Simulation summary

At the r2SCAN+rVV10 level, C₁₄H₈N₂O₄ in Pc, #7 shows an atomic volume of 10 Å³/atom. According to r2SCAN, BiCaPt in Pnma, #62 has an atomic volume of 24 Å³/atom.